Simulation summary

At the r2SCAN+rVV10 level, the reaction Si-O + NH3 → Si-NH2 + H-O of one molecule with one Si-O bond in amorphous carbon-doped silicon oxide (SiCOH) with a methyl/Si molar ratio of unity (represented by Si₂₂C₂₂O₃₃H₆₆) (at one 1.62 Å bond picked as typical, with the attacked Si bonded to 3 O and 1 C, and the leaving O to 2 Si at an angle of 150° to the bond, with the molecule beside it, before it reacts) (remark: the glass is a bond-switching model) shows a Si···O separation of the attacked centre and the leaving atom of 1.62 Å, a Si–N distance (attacked atom to the molecule's N) of 5.60 Å, a distance between the attacking molecule's nitrogen and the transferring hydrogen of 1.02 Å and a distance of the transferred hydrogen atom from the leaving oxygen atom of 6.42 Å.